With r²SCAN+rVV10, we obtain for BaSr3Zn4Sn19 (No. 160) a ΔHf of -0.3 eV/atom.

With LDA, we obtain for Ba7PbBe4Ti7O26 (No. 8) a ΔHf of -3.3 eV/atom.

With GGA-PBEsol, we obtain for Ti2O2N (C2/m) a ΔHf of -2.6 eV/atom.

Calculations on strontium cyanamide (No. 58) with HSEsol yield a ΔHf of -0.9 eV/atom. Experiment gives SrCN2 (phase not stated) a formation enthalpy of -72.5 kcal/mol (298 K).

Calculations on tin telluride (No. 62) with r²SCAN+rVV10 yield a ΔHf of -0.3 eV/atom. Experimentally, SnTe (Fm-3m) has a formation enthalpy of -59.4 kJ/mol.

With r²SCAN+rVV10, we obtain for Si13Se2 (No. 115) a ΔHf of -0.1 eV/atom.

Calculations on FeAlN2 (No. 115) with r²SCAN yield a ΔHf of -0.8 eV/atom.

Calculations on Mg2Zn3Ti5O15 (No. 148) with r²SCAN+U yield a ΔHf of -2.9 eV/atom.

Calculations on In11S16 (C2/m) with GGA-PBEsol yield a ΔHf of -0.6 eV/atom.

Calculations on Nd3ON2 (Immm) with r²SCAN yield a ΔHf of -2.1 eV/atom.

Calculations on KCdWTe2Cl3 (R3) with r²SCAN+rVV10 yield a ΔHf of -1.1 eV/atom.

Calculations on BeTiCl4 (No. 63) with r²SCAN+U+rVV10 yield a ΔHf of -1.7 eV/atom.